Simulation summary

| Crystal | Space group | Theory | Mean distance from Bi to its 4 nearest neighbours [Å] |
|---|---|---|---|
| ordered BeGeP0.5As0.5Bi | P1 | DFT (r2SCAN) | 2.628 |